First-principles data

Q: What does HSE12 give for a sheet of Ge2SeTe?
A: The computed band gap is 1.02 eV.